First-principles data

| compound | method | minimum bond length from adsorbed-species nitrogen to surface tantalum [Å] | max. C-N bond length (adsorbate) [Å] | N-N bond length of the adsorbed species [Å] |
|---|---|---|---|---|
| CH3N(CH3)NH on N-terminated ε-TaN(10-11) | rev-vdW-DF2 | 2.18 | 1.49 | 1.47 |